According to r2SCAN meta-GGA, the (301) surface of BaMg2F6 (Pnma) (remark: perhaps lowered by a distortion) has a surface energy γ of 0.62 J/m².
At the r2SCAN meta-GGA level, the (51-1) face of Fe8Co2Si (No. 12) shows a surface energy γ of 2.40 J/m².
According to r2SCAN meta-GGA, the (211) surface of HoPt (Pnma) has a surface energy γ of 1.34 J/m².
At the r²SCAN+rVV10 level, the (01-13) surface of Y2In2Se5 (P3m1) (remark: may be polar) shows a surface energy γ of 0.57 J/m².
According to r2SCAN meta-GGA, the (10-4) face of Y6Se2S (No. 14) has a surface energy γ of 0.83 J/m².
According to r²SCAN+rVV10, the (103) face of In4As3S (No. 121) has a surface energy γ of 0.53 J/m².
At the r²SCAN+U level, the (11-22) surface of Ba2CrNbO6 (P63/mmc) shows a surface energy γ of 1.30 J/m².
At the r2SCAN meta-GGA level, the (111) face of Ta2Co (No. 140) (NM calculation) shows a surface energy γ of 3.03 J/m².